DFT results

Crystal, Space group, System, Method, Remark, Result
orthorhombic Li10Au3Zn4GaAl2As10, "C222, #21", -, DD-r²SCANH with spin-orbit coupling, -, excess of the least direct gap over the band gap by DD-r2SCANH 0.00 eV
trigonal SiSeS, "P3221, #154", gap: HSE06, "Meep, on r²SCAN with the gap of HSE06", -, mask's difference in best focus between two pitches 10.6 nm; contrast of the mask's dense lines 100 %
tetragonal Zr5Al2SiN, "I4/mcm, #140", -, DFT (r2SCAN), the magnetic order is undecided, largest atomic moment 0.10 μB; magnetisation 0.06 T; size of the spin polarisation at Fermi level 11 %
cubic NbMnCo2, "Fm-3m, #225", -, "r²SCAN, from the Fermi surface", -, mean plasma frequency 3.89 eV